First-principles data

We ran r2SCAN meta-GGA on Pa2MgSb2N2 (C2/m) and found that its average volume of protactinium atoms by Bader partitioning is 19.5 Å^3, its average volume of magnesium atoms by Bader partitioning is 5.7 Å^3, its average volume of antimony atoms by Bader partitioning is 35.2 Å^3 and its average volume of nitrogen atoms by Bader partitioning is 13.5 Å^3.
We ran r²SCAN+rVV10 shifted to the HSE06 gap on Rb3AgS2 (Ibam) and found that its refractive index n (λ → ∞) is 1.87, its high-frequency dielectric constant is 3.51, its 589 nm refractive index is 1.95, its birefringence Δn at long wavelengths is 0.084, its Δn(589 nm) is 0.102 and its Abbe value is 14.